Calculated properties

compound; symmetry; theory; color coordinate L*; a*; CIELAB yellow-blue coordinate b*; metric chroma C*_ab
Sc5CuIn3; #193; r²SCAN; 73; 6; 12; 13
La3Rh2Al9; #71; r²SCAN; 79; -1; 2; 2